Simulation summary

Calculations on Zn2Sn2As3P (C2) with r2SCAN+rVV10 yield an elastic constant C11 of 117 GPa, an elastic constant C12 of 50.8 GPa, an elastic constant C13 of 35.5 GPa, an elastic constant C22 of 100 GPa, an elastic constant C23 of 51.4 GPa and an elastic constant C33 of 116 GPa.

Calculations on Na5InI6 (C2/m) with r2SCAN+rVV10 yield a Na–I nearest-neighbor distance of 3.12 Å and an In–I nearest-neighbor distance of 3.38 Å.

With r2SCAN, we obtain for BaBiZnF7 (P2_1/c) a m_e* (3° from [100]) of 1.3 m_0, an electron effective mass along the b axis of 2.8 m_0 and an electron mass 3° off the ab-plane normal of 7.0 m_0.

Calculations on C12H8CaN2O6 (P2_1/c) with r2SCAN+rVV10 yield an elastic constant C44 of 21.8 GPa, an elastic constant C55 of 6.4 GPa, an elastic constant C66 of 11.5 GPa, an elastic constant C15 of 1.5 GPa, an elastic constant C25 of 0.6 GPa and an elastic constant C35 of 7.6 GPa.